We ran r²SCAN+U+rVV10 on Br₉Cr₂Rb₃Sn in P-3m1 and found that its average Bader charge of Rb is 0.88 e, its average Bader charge of Cr is 1.24 e, its average Bader charge of Sn is 1.23 e and its average Bader charge of Br is -0.71 e. We ran r2SCAN on B₄Hf₃Nb in Amm2 and found that its average Bader charge of Hf is 1.43 e, its average Bader charge of Nb is 0.79 e and its average Bader charge of B is -1.27 e. We ran r2SCAN on Ca₂CoN₂Ni in P4₂/mnm and found that its average Bader charge of Ca is 1.43 e, its average Bader charge of Ni is 0.08 e, its average Bader charge of Co is 0.16 e and its average Bader charge of N is -1.55 e. We ran r²SCAN+rVV10 on P₃Sr₅ in P6₃/mcm and found that its average Bader charge of Sr is 1.32 e and its average Bader charge of P is -2.07 e. We ran r2SCAN on Ir₂La₂Ni in Immm and found that its average Bader charge of La is 1.41 e, its average Bader charge of Ni is -0.23 e and its average Bader charge of Ir is -1.29 e. When LaTe₆Y₃ in P2₁/m is calculated with r²SCAN+rVV10, the average Bader charge of La is 1.73 e, the average Bader charge of Y is 1.86 e and the average Bader charge of Te is -1.22 e. We ran r²SCAN+rVV10 on BaIn₂Sb in P4mm and found that its average Bader charge of Ba is 1.24 e, its average Bader charge of In is -0.05 e and its average Bader charge of Sb is -1.14 e. We ran r²SCAN+rVV10 on Rb2Ni3Te4 in Fmmm and found that its average Bader charge of Rb is 0.78 e, its average Bader charge of Ni is 0.04 e and its average Bader charge of Te is -0.42 e. We ran r2SCAN on Cu₄HoMnP₃ in Pnma and found that its average Bader charge of Ho is 1.70 e, its average Bader charge of Mn is 1.00 e, its average Bader charge of Cu is 0.18 e and its average Bader charge of P is -1.14 e. When Al₇PtSr₂ in P-4m2 is calculated with r2SCAN, the average Bader charge of Sr is 1.32 e, the average Bader charge of Pt is -2.58 e and the average Bader charge of Al is -0.01 e. When Ba₂Bi₃O₂Sr₅ in I4/mmm is calculated with r²SCAN+rVV10, the average Bader charge of Ba is 1.16 e, the average Bader charge of Sr is 1.37 e, the average Bader charge of Bi is -2.03 e and the average Bader charge of O is -1.55 e. We ran r2SCAN on RuScTa in Cmcm and found that its average Bader charge of Sc is 1.49 e, its average Bader charge of Ta is 0.20 e and its average Bader charge of Ru is -1.69 e. We ran r²SCAN+rVV10 on AgBiSn₂ in P4/mmm and found that its average Bader charge of Ag is -0.26 e, its average Bader charge of Sn is 0.11 e and its average Bader charge of Bi is 0.03 e. When BiInSeS2 in P21/m is calculated with r²SCAN+rVV10, the average Bader charge of Bi is 1.31 e, the average Bader charge of In is 1.33 e, the average Bader charge of Se is -0.87 e and the average Bader charge of S is -0.89 e. When La2PtAuGe4 in Amm2 is calculated with r2SCAN, the average Bader charge of La is 1.59 e, the average Bader charge of Pt is -1.25 e, the average Bader charge of Au is -1.05 e and the average Bader charge of Ge is -0.22 e. We ran r²SCAN+rVV10 on C₁₆H₁₄F₃N₃O₃ in P-1 and found that its average Bader charge of C is 0.50 e, its average Bader charge of H is 0.11 e, its average Bader charge of O is -1.21 e, its average Bader charge of N is -1.28 e and its average Bader charge of F is -0.68 e. When Li₂MnN₂ in P-3m1 is calculated with r2SCAN, the average Bader charge of Li is 0.85 e, the average Bader charge of Mn is 1.64 e and the average Bader charge of N is -1.67 e. When Cl₈Cu₂KMo in P-1 is calculated with r²SCAN+U+rVV10, the average Bader charge of K is 0.88 e, the average Bader charge of Cu is 0.86 e, the average Bader charge of Mo is 1.98 e and the average Bader charge of Cl is -0.57 e. When Ag₂In₂Li₂ScY in P-4m2 is calculated with r2SCAN, the average Bader charge of Li is 0.84 e, the average Bader charge of Y is 1.52 e, the average Bader charge of Sc is 1.43 e, the average Bader charge of Ag is -1.38 e and the average Bader charge of In is -0.93 e. When ScAgAl in P-62m is calculated with r2SCAN, the average Bader charge of Sc is 1.55 e, the average Bader charge of Ag is -2.03 e and the average Bader charge of Al is 0.48 e. We ran r²SCAN+U on BaCo3O6 in C2/m and found that its average Bader charge of Ba is 1.68 e, its average Bader charge of Co is 1.55 e and its average Bader charge of O is -1.05 e. When La2Cu7Al12 in P-3 is calculated with r2SCAN, the average Bader charge of La is 1.40 e, the average Bader charge of Cu is -2.41 e and the average Bader charge of Al is 1.17 e. When CuEuS₃Tm in Cmcm is calculated with r2SCAN, the average Bader charge of Eu is 1.52 e, the average Bader charge of Tm is 1.94 e, the average Bader charge of Cu is 0.39 e and the average Bader charge of S is -1.28 e. We ran r2SCAN on WFe2B in Cmcm and found that its average Bader charge of W is 0.67 e, its average Bader charge of Fe is 0.12 e and its average Bader charge of B is -0.90 e. When Al₇Ca₆ in R-3m is calculated with r2SCAN, the average Bader charge of Ca is 1.01 e and the average Bader charge of Al is -0.87 e. When Rh17S15 in Pm-3m is calculated with r2SCAN, the average Bader charge of Rh is 0.36 e and the average Bader charge of S is -0.40 e. When CoORbSe in P2₁ is calculated with r²SCAN+rVV10, the average Bader charge of Rb is 0.81 e, the average Bader charge of Co is 1.21 e, the average Bader charge of O is -1.24 e and the average Bader charge of Se is -0.78 e. When BaAu11 in I41/amd is calculated with r2SCAN, the average Bader charge of Ba is 1.45 e and the average Bader charge of Au is -0.13 e. We ran r2SCAN on HfNbTa₁₄ in Cmmm and found that its average Bader charge of Hf is 0.89 e, its average Bader charge of Ta is -0.07 e and its average Bader charge of Nb is 0.09 e. We ran r2SCAN on Eu4B4O11F2 in C2/c and found that its average Bader charge of Eu is 2.18 e, its average Bader charge of B is 2.42 e, its average Bader charge of O is -1.52 e and its average Bader charge of F is -0.83 e. We ran r2SCAN on Ga₂NiRh in P4/mmm and found that its average Bader charge of Ni is -0.32 e, its average Bader charge of Rh is -0.70 e and its average Bader charge of Ga is 0.51 e. We ran r2SCAN on BFe₂Ta in Cmcm and found that its average Bader charge of Ta is 1.25 e, its average Bader charge of Fe is -0.13 e and its average Bader charge of B is -0.98 e.